tetragonal ordered Mg0.2Cd0.8O (I-4), (210) surface plane / r2SCAN / ionisation energy 5.86 eV
rhombohedral K4BaI6 (potassium barium iodide) (R-3c), (11-20) surface plane / r2SCAN+rVV10 / ionisation energy 5.93 eV
trigonal Ra2Ba3Ta4O15 (radium barium tantalum oxide) (P-3m1), (0001) surface plane / r2SCAN / ionisation energy 4.63 eV
monoclinic K2Mg2ZnO4 (potassium magnesium zinc oxide) (C2/c), (110) surface plane / r2SCAN / ionisation energy 3.41 eV
rhombohedral Bi2MgTe4 (bismuth magnesium telluride) (R-3m), (0001) surface plane / r2SCAN+rVV10 / ionisation energy 5.42 eV
monoclinic SnGe2As3 (C2/m), (20-1) surface plane / optB86b-vdW / ionisation energy 4.91 eV
zinc-blende CdSe (F-43m), (110) surface / r2SCAN / ionisation energy 5.96 eV [experimental value: CdSe (wurtzite, P63mc): ionisation energy = 6.62 eV ((110) face, photothreshold)]
tetragonal CaSeO4 (I41/a), (001) surface plane / r2SCAN / ionisation energy 7.93 eV
SrGeSe2 (Pmc21), (110) surface / r2SCAN / ionisation energy 4.25 eV
trigonal SrMg2(PO4)2 (P-3), (10-11) surface plane / r2SCAN / ionisation energy 6.68 eV
hexagonal Al3BC3 (P63/mmc), (10-10) surface plane / r2SCAN / ionisation energy 4.82 eV
monoclinic Na5V2N5 (sodium vanadium nitride) (C2/m), (100) surface plane / r2SCAN / ionisation energy 1.76 eV
monoclinic MnGaF5 (manganese gallium fluoride) (C2/c), (11-2) surface plane / r2SCAN / ionisation energy 6.46 eV
Si2Se (Cmcm), (010) surface / r2SCAN / ionisation energy 4.86 eV
tetragonal CdBeS2 (cadmium beryllium sulfide) (I-42d), (102) surface plane / r2SCAN / ionisation energy 6.50 eV
orthorhombic SrAl2SiO3N2 (P212121), (010) surface plane / r2SCAN / ionisation energy 4.47 eV